We ran r2SCAN+D3(BJ) on ordered NbS₁.₂₅Se₀.₇₅ (space group Cm) and found that its density is 5.147 g/cm³, its mean distance to the nearest neighbour is 2.496 Å, its lattice constant a is 25.60 Å, its lattice constant b is 3.381 Å, its lattice constant c is 5.854 Å and its β of the conventional cell is 101.8 °.
When BeCdSn₂P₄ (beryllium cadmium tin phosphide) (space group I-4) is calculated with DFT-HSE06, the calculated band gap is 1.6 eV.
We ran DFT-HSE06 on Ta₃PtB₄ (tantalum platinum boride) (space group Pmmm) and found that its density of states within about 0.2 eV of the Fermi level is 0.307 states/eV per atom.
When intermetallic YPd₂Sn (space group Fm-3m) is calculated with DFT-PBEsol, the formation energy is -0.9 eV per atom.